DFT results

## In2Ga2As3P (space group P3m1, trigonal), +2% (10-10) biaxial strain
HSE06 results
remark: doubtful: the step to a band edge, which was taken from another method's bands, may not hold here
theoretical min. direct gap: 0.486 eV